First-principles data

one H2S molecule on a suspended pristine bilayer of hexagonal SiO2 by transition-state theory on r²SCAN+rVV10 (remark: not checked against measurements; rough, by a factor of ten or more; no tunnelling) → log10 of the through-sheet barrier-crossing rate (s⁻¹ per pore, from the gas phase at 1 bar, 25 °C) -31.9, log10 of the frequency factor in s⁻¹ for passage through a single pore from the gas at 1 bar, 25 °C 2.6, log10 of the through-sheet barrier-crossing rate (s⁻¹ per pore, from the gas phase at 1 bar, 400 °C) -11.8, log10 of the frequency factor in s⁻¹ for passage through a single pore from the gas at 1 bar, 400 °C 3.4
one H2 molecule on free-standing graphene with a 21.8° tilt boundary of pentagons and heptagons by transition-state theory on r²SCAN+rVV10 (remark: not checked against measurements; rough, by a factor of ten or more; no tunnelling) → log10 of the through-sheet barrier-crossing rate (s⁻¹ per pore, from the gas phase at 1 bar, 25 °C) -126.6, log10 of the frequency factor in s⁻¹ for passage through a single pore from the gas at 1 bar, 25 °C 0.0, log10 of the through-sheet barrier-crossing rate (s⁻¹ per pore, from the gas phase at 1 bar, 400 °C) -52.7, log10 of the frequency factor in s⁻¹ for passage through a single pore from the gas at 1 bar, 400 °C 3.3
one Ar atom on free-standing graphene with a divacancy whose 4 rim atoms are replaced by N by transition-state theory on r²SCAN+rVV10 (remark: not checked against measurements; rough, by a factor of ten or more; no tunnelling) → log10 of the through-sheet barrier-crossing rate (s⁻¹ per pore, from the gas phase at 1 bar, 25 °C) -104.8, log10 of the frequency factor in s⁻¹ for passage through a single pore from the gas at 1 bar, 25 °C 5.3, log10 of the through-sheet barrier-crossing rate (s⁻¹ per pore, from the gas phase at 1 bar, 400 °C) -43.2, log10 of the frequency factor in s⁻¹ for passage through a single pore from the gas at 1 bar, 400 °C 5.5
single Ne atom on freestanding 1L h-BN with one V_N defect, the relaxed defect's two sides differ, and one is called the upper by transition-state theory on RPBE-D3(0) on r²SCAN+rVV10 geometries (remark: not checked against measurements; rough, by a factor of ten or more; no tunnelling) → log10 of the through-sheet barrier-crossing rate (s⁻¹ per pore, from the gas phase at 1 bar, 25 °C) -97.8, log10 of the through-sheet barrier-crossing rate (s⁻¹ per pore, from the gas phase at 1 bar, 400 °C) -40.0
one Ne atom on free-standing monolayer 1H-MoS2 with O in place of one S of the upper face by transition-state theory on rev-vdW-DF2 on r²SCAN+rVV10 geometries (remark: not checked against measurements; bonds of the sheet break open; new bonds form within the sheet; assumes that the spin changes freely; rough, by a factor of ten or more; no tunnelling) → log10 of the through-sheet barrier-crossing rate (s⁻¹ per pore, from the gas phase at 1 bar, 25 °C) -136.7, log10 of the through-sheet barrier-crossing rate (s⁻¹ per pore, from the gas phase at 1 bar, 400 °C) -57.0
isolated Ar atom on free-standing pristine single-layer 1H-MoS2 by transition-state theory on r²SCAN+rVV10 (remark: not checked against measurements; rough, by a factor of ten or more; no tunnelling) → log10 of the through-sheet barrier-crossing rate (s⁻¹ per pore, from the gas phase at 1 bar, 25 °C) -220.8, log10 of the frequency factor in s⁻¹ for passage through a single pore from the gas at 1 bar, 25 °C 4.9, log10 of the through-sheet barrier-crossing rate (s⁻¹ per pore, from the gas phase at 1 bar, 400 °C) -94.8, log10 of the frequency factor in s⁻¹ for passage through a single pore from the gas at 1 bar, 400 °C 5.2
one Ar atom on free-standing monolayer h-BN with a six-atom hole (one ring) whose 6 rim atoms each carry one H by transition-state theory on rev-vdW-DF2 on r²SCAN+rVV10 geometries (remark: not checked against measurements; rough, by a factor of ten or more; no tunnelling) → log10 of the through-sheet barrier-crossing rate (s⁻¹ per pore, from the gas phase at 1 bar, 25 °C) -20.4, log10 of the through-sheet barrier-crossing rate (s⁻¹ per pore, from the gas phase at 1 bar, 400 °C) -5.6
one Cl2 molecule on free-standing monolayer h-BN with a four-atom hole (one N and its three neighbours) whose 6 rim atoms are replaced by O by transition-state theory on r²SCAN+rVV10 (remark: not checked against measurements; rough, by a factor of ten or more; no tunnelling) → log10 of the through-sheet barrier-crossing rate (s⁻¹ per pore, from the gas phase at 1 bar, 25 °C) -22.9, log10 of the frequency factor in s⁻¹ for passage through a single pore from the gas at 1 bar, 25 °C 3.6, log10 of the through-sheet barrier-crossing rate (s⁻¹ per pore, from the gas phase at 1 bar, 400 °C) -7.6, log10 of the frequency factor in s⁻¹ for passage through a single pore from the gas at 1 bar, 400 °C 4.2